Calculated properties

Task: estimate the DFT-PBEsol result for Al0.67Sc0.33N with 12.5% cation-site Si doping compensated by 4.17% cation-site vacancies in the layered-hexagonal (h-BN-type) phase, layers held planar (no applied stress, one SQS realization with cell contents Al24Sc16Si6N48) (remark: not checked against measurements).
Answer: energy relative to the wurtzite phase 86.1 meV per formula unit

Q: What does CCSD(T)//ωB97X-D3(BJ) give for gaseous SO2F2 (name: sulfuryl fluoride) (remark: not checked against measurements)?
A: The vertical IE is 13.57 eV, the adiabatic IP is 12.97 eV and the vertical detachment energy of the anion is 4.11 eV.

Q: What does CCSD(T)//PBE0-D3(BJ) give for the gas-phase reaction GeH3(NH2) → GeH2 + NH3 (remark: not checked against measurements)?
A: The HTS − H_reactants at 298 K, single step is 240.4 kJ/mol.

Q: What does r²SCAN with spin–orbit coupling + Boltzmann transport with a constant mean free path give for BiAg2O3 [Pnna] (r2SCAN-relaxed structure, a < b < c) (remark: not checked against measurements; its Fermi surface is small, so slight doping could change this greatly)?
A: The transverse Lorentz-force magnetoresistance Δρ/ρ (mean over three axes, B × MFP = 100 T nm) is 6.1 %, the transverse Lorentz-force magnetoresistance Δρ/ρ (mean over three axes, B × MFP = 1000 T nm) is 150 %, the longitudinal orbital MR (three-axis average, field × mean free path = 100 T nm) is 3.2 % and the longitudinal orbital MR (three-axis average, field × mean free path = 1000 T nm) is 39 %.

Task: estimate the r²SCAN + transition-state theory with r²SCAN vibrations result for LuSi [Cmcm] (stoichiometric composition) (remark: this method missed its lab check on diffusion in compounds; a lower path may exist).
Answer: Ea of the net-transport (non-tracer) diffusivity of Si along a at 300 °C 4.88 eV, log₁₀ of the a-axis Si diffusivity for net mass transport (not the tracer diffusivity) in cm²/s at 100 °C -65.6, log₁₀ of the a-axis Si diffusivity for net mass transport (not the tracer diffusivity) in cm²/s at 300 °C -42.6, log₁₀ of the a-axis Si diffusivity for net mass transport (not the tracer diffusivity) in cm²/s at 400 °C -36.2, Arrhenius prefactor of the a-axis net-transport (non-tracer) diffusivity of Si 2 cm²/s and activation volume for net-transport (non-tracer) diffusion of Si along the a axis 0.32 atomic volumes

Task: estimate the LAK on r²SCAN geometries result for an In atom (bonded to 6 O; 3.35 Å from the defect) at an O vacancy holding one H (charge -1; as H on metal; the missing O was bonded to 2 In, 1 Ga and 1 Zn; nearest metals Zn at 1.6 Å, Ga at 2.2 Å, In at 2.4 Å, Ga at 3.1 Å and In at 3.3 Å) in InGaZnO4 in the amorphous phase (remark: such values missed their lab check, which had only other elements; a learned potential made the glass; metals trap two of the electrons, and in HSE06 such forms are almost never as stable as charge +1).
Answer: ¹¹⁵In C_Q -230 MHz

Q: What does r²SCAN+rVV10 give for an isolated slab with 2 metal-atom layers built from bulk ferroelectric Pca21 Hf0.5Zr0.5O2 in the (111) orientation ((1×2) slab polarized along c, alternating planes of hafnium and zirconium, 1 O²⁻ per 91 Å² cell taken from the negative face and placed on the positive face) (remark: not checked against measurements)?
A: The energy of the parent bulk crystal relative to the bulk monoclinic (P21/c) phase is 38.7 meV per cation.

Task: estimate the HSE06 on r²SCAN geometries result for an O atom (neighbours Ga at 1.89 Å (which has 4 O), Ga at 1.97 Å (3 O), Zn at 2.15 Å (5 O), Zn at 2.18 Å (4 O); 2.55 Å from the defect) at an O vacancy holding one H (charge -1; as H on metal; the missing O was bonded to 2 Ga and 1 Zn; nearest metals Ga at 1.8 Å, Zn at 2.0 Å, Ga at 2.4 Å, Zn at 2.5 Å and Zn at 3.1 Å) in amorphous In-Ga-Zn-O (In:Ga:Zn = 1:3:6) (remark: such values missed their lab check; a learned potential made the glass; it may ionize in a larger cell; metals trap two of the electrons, and in HSE06 such forms are almost never as stable as charge +1).
Answer: C_Q(¹⁷O) -1.21 MHz and asymmetry parameter of the nuclear quadrupole interaction 0.37

Q: What does r²SCAN+rVV10 give for cation-deficient wurtzite Al0.75Sc0.25N with 2.08% of cation sites vacant to compensate Zr on 6.25% of cation sites ((0001) film, +1% biaxial strain, one Al32Sc12Zr3N48 SQS)?
A: The mean Z*⊥(Al), perpendicular to c is 2.65 e, the average cc component of the Born effective charge tensor of Al is 2.79 e, the mean Z*⊥(Sc), perpendicular to c is 2.99 e, the average cc component of the Born effective charge tensor of Sc is 3.42 e, the mean Z*⊥(Zr), perpendicular to c is 3.86 e and the average cc component of the Born effective charge tensor of Zr is 4.67 e.

Q: What does HISS give for a dangling bond on an O atom bonded to three Hf, near the interface between amorphous HfO2 and 1L MoS2 (1.5 angstroms inside the HfO2 (amorphous) from interface 2) (remark: one site in one model; a metastable level in HSE06; the defect moves or rebonds away from this site; the same calculation in HSE06 missed its lab check)?
A: The ε(+1/0) − E_VBM (monolayer MoS2) is 0.91 eV.

Q: What does rev-vdW-DF2 give for the reaction Ni(iPr-amd)2* → Ni(CH3CH(CH3)NC(CH2)NCH(CH3)CH3)(iPr-amd)* + H* on Ni/Si-terminated NiSi(111) precovered with 2.6 H per nm² (1.54 nm² cell, iPr-amd: N,N'-diisopropylacetamidinate) (remark: this method missed its lab check on clean surfaces' barriers; the surface itself rearranges; the layer rearranges into a higher form than its reference, and a lower one may exist)?
A: The forward barrier Ea,fwd, referenced to the adsorbed reactant is 1.08 eV.

Task: estimate the rev-vdW-DF2 result for IrAl(s) growth from IrH(PF3)4 and AlH(CH3)2 vapors with 4 PF3 and 2 CH4 as gaseous by-products per formula unit (remark: this method missed its lab check, putting depositions too far uphill).
Answer: ΔE_elec of reaction -1.64 eV, ΔG at 200 °C with each gas at 1 bar -4.30 eV, ΔG at 300 °C with each gas at 1 bar -4.83 eV and ΔG at 400 °C with each gas at 1 bar -5.34 eV

Task: estimate the RPBE//rev-vdW-DF2 result for OH on Rh(111) with 11.9 preadsorbed O atoms per nm² (A = 1.01 nm²) (remark: the same calculation in rev-vdW-DF2 missed its lab check on clean surfaces).
Answer: formation energy with H2O(g) and H2(g) as reference states 1.27 eV and change in E_ads with respect to the pristine surface (positive = less strongly bound) 0.73 eV

Task: estimate the transition-state theory on optB88-vdW//r²SCAN+rVV10 result for HfI4 adsorbed on a full inhibitor layer of acetic acid (bound by AcOH + OH* → C2H3O2* + H2O; 3.4 per nm²), less one molecule per cell, on amorphous SiO2 surface with an OH density of 4.1 nm⁻² (1.45 nm² slab cell, gas phase at 10 Pa) (remark: not checked against measurements; one patch of a glass that a learned potential made; the slab has a lower form; with estimated vibrations).
Answer: lg θeq for molecular adsorption at 250 °C, with no reactions considered -0.8

Q: What does scalar-relativistic CCSD(T) give for a pair of neutral Al and S atoms in vacuum (head-on approach along the lowest potential curve found, at the stated c.m. energy) (remark: not checked against measurements)?
A: The minimum interatomic separation R_min in a collision at 1000 eV is 0.4036 Å and the minimum interatomic separation R_min in a collision at 3000 eV is 0.2438 Å.

Q: What does r²SCAN+rVV10 give for the etch step *RuCl3 + *Cl → RuCl4(g) (the Ru is an adatom, and takes Cl from the terrace) on Ru(0001) with 1.0×10¹⁴ cm⁻² Cl adsorbed on the terrace (cell area 1.01 nm²) (remark: not checked against measurements; the initial surface has a lower form)?
A: The ΔEr to the lowest-energy adsorbed product found is -0.23 eV.

Q: What does DFT (r2SCAN) give for cleavage along the (01-12) plane of AlN [P63mc] (wurtzite structure, a corrugated cut whose sides interlock by 0.61 Å, with N outermost on both sides) (remark: this cut was chosen for its relaxed work, and a flat one may break fewer bonds)?
A: The rigid decohesion energy at an opening of 0.15 Å is 0.238 J/m^2, the rigid decohesion energy at an opening of 0.3 Å is 0.828 J/m^2, the rigid decohesion energy at an opening of 0.45 Å is 1.622 J/m^2, the rigid decohesion energy at an opening of 0.6 Å is 2.515 J/m^2, the rigid decohesion energy at an opening of 0.66 Å is 2.882 J/m^2 and the rigid decohesion energy at an opening of 0.8 Å is 3.733 J/m^2.

Q: What does DFT (r2SCAN) give for an interstitial H2 molecule in amorphous In-Ga-Zn oxide (In:Ga:Zn = 2:2:1) (EF at the CBM, relative to H2 gas) (remark: a learned potential made the glass; not checked against measurements)?
A: The σ(E_form) over void-adjacent sites (intact H2, q = 0) is 0.12 eV.

Task: estimate the rev-vdW-DF2 with spin-orbit coupling result for 4L-WS2 in the AbA/BaB/AbA/BaB stacking configuration (stacking order: bottom → top, anions: uppercase) (remark: not checked against measurements).
Answer: VBM at Γ relative to the vacuum level above -5.390 eV, VBM weight on layer 1 from the bottom 10 %, VBM weight on layer 2 from the bottom 40 %, VBM weight on layer 3 from the bottom 40 %, VBM weight on layer 4 from the bottom 10 % and conduction band minimum at 0.53 of the way along Γ–K relative to the top vacuum level -4.340 eV

Task: estimate the DFT (r2SCAN) result for (O2)_i in a-In2O3 (adjacent to a void, where the charge 0 state is a triplet O2 molecule with no metal bound to either O) (remark: a learned potential made the glass; not checked against measurements, and a related check on crystals missed; one site in one model).
Answer: correlation energy U including structural relaxation 0.30 eV

Q: What does ωB97M-V//r²SCAN+rVV10 give for the etch step (*Ge)2(*GeH)SiF + HF(g) + H2O(g) → (*Ge)(*GeH)SiF2 + *GeH + H2O(g) (HF breaking the Si-Ge back bond, with H2O as the proton's relay; Ge in place of three of the site's Si neighbours) on Si(100)-(2×1), with one H on each dimer atom (1.18 nm² cell) (remark: r2SCAN+rVV10 missed its lab check on barriers; a higher saddle may lie on the way; the saddle covers only a later part of the step)?
A: The activation energy Ea, referenced to the adsorbed state is 1.26 eV and the energy of the transition state relative to the isolated reactants is 0.41 eV.

Q: What does rev-vdW-DF2//r²SCAN+rVV10 give for the etch step F2(g) → F (on a further Ge) + F (on its neighbour Ge and a further Ge), with the surface's Ge-Ge parted (the first reaction of F2 near the Si-Ge back bond of (*Ge)2SiF2; once the site has reacted with 1 F2) on Si0.5Ge0.5(100)-(2×1), with one F on each dimer atom (at a site where one Ge atom starts bonded to Si at 2.37, Ge at 2.43, Ge at 2.44, Ge at 2.44 Å, 1.22 nm² cell) (remark: r2SCAN+rVV10 missed its lab check on barriers; another bond may react more easily; one random arrangement of the alloy)?
A: The activation energy Ea, referenced to the adsorbed state is 0.04 eV, the energy of the transition state relative to the isolated reactants is -0.10 eV, the reverse reaction barrier is 4.37 eV and the overall barrier height, max(Ej − Ei) for state j after state i is 0.04 eV.

Task: estimate the LAK on r²SCAN geometries result for an O atom (bonded to 1 Ga and 3 Zn at 1.81 to 2.06 Å) in amorphous Ga-Zn mixed oxide with a molar Ga-to-Zn ratio of 1:5 (non-defective cell, melt-quench realization 1) (remark: such values missed their lab check; a learned potential made the glass).
Answer: C_Q(¹⁷O) 3.71 MHz

Q: What does LAK with a full core hole on r²SCAN geometries give for an O atom (neighbours Zn at 1.92 Å (which has 4 O), Zn at 2.09 Å (4 O), In at 2.25 Å (6 O), In at 2.36 Å (6 O)) in amorphous In-Zn mixed oxide with a molar In-to-Zn ratio of 1:1 (pristine, quenched model 1, 1 eV broadening, energies calibrated against the measured ZnO peak) (remark: such values missed their lab check; a learned potential made the glass)?
A: The oxygen K-edge XAS onset (0.25 Mb cross-section threshold) is 531.34 eV, the centroid energy of the O K-edge absorption spectrum between 528 and 548 eV is 538.04 eV, the O K-edge XAS peak position (1st of 3 peaks) is 533.1 eV, the hν at the 2nd of 3 O K-edge absorption maxima is 535.5 eV and the O K-edge XAS peak energy E_peak (3rd of 3) is 543.1 eV.